First-principles data

We ran GW (G0W0 from r2SCAN) on Rh4S3OCl4 (P3m1) and found that its computed VBM–CBM gap is 1.77 eV.